Computed values

## amorphous In-Ga-Zn oxide (In:Ga:Zn = 5:1:3), O atom (bonded to 2 In and 2 Zn; 3.36 Å from the defect) at an O vacancy holding one H (charge +1; as H on metal; the missing O was bonded to 3 In and 1 Zn; nearest metals Zn at 1.6 Å, In at 2.1 Å, In at 2.6 Å, Zn at 3.0 Å and In at 3.0 Å)
r2SCAN meta-GGA results
remark: not checked against measurements; a learned potential made the glass; without the cell's charged background, about 0.2 eV higher per unit of positive charge; with the core hole its sign may differ
initial-state ΔBE(O 1s) vs. the O mean in the defect-free film: 0.05 eV
initial-state oxygen 1s core-electron binding energy minus that of the same atom without the defect: -0.02 eV